Calculated properties

Sr₇PbRh₈Te₈O₄₈ [P1]
functional: r2SCAN meta-GGA
density: 5.62 g cm⁻³
formation energy with respect to competing phases: 9 meV/atom
E_coh: 4.52 eV per atom